Calculated properties

1. HfTi$_2$GeO$_8$ (space group Imm2): GGA-PBEsol energy of formation -2.83 eV per atom
2. Sb$_2$S$_2$Te (space group R3m): vdW-DF2 energy of formation -0.27 eV per atom
3. ordered In$_{0.8}$Ga$_{0.2}$N (space group I$\bar{4}$): LDA (remark: doubtful: it includes the strain energy of another functional's geometry) energy of formation -0.29 eV per atom
4. AlBiS$_2$ (space group P2/c): HSE06 (remark: doubtful: it includes the strain energy of another functional's geometry) energy of formation -0.82 eV per atom